Calculated properties

With r2SCAN, we obtain for Zr₂Sn₂C (space group P3̄m1) a ρ_calc of 7.11 g/cc, an energy relative to competing phases of 224 meV atom⁻¹, an E_coh per atom of 5.58 eV/atom and a DOS at the Fermi level of 0.88 per eV per atom.